Computed values

Crystal; Space group; Method; Magnetic moment [μ_B/atom]
Fe3Ga2Ge4; Cmcm; optPBE-vdW; 0.2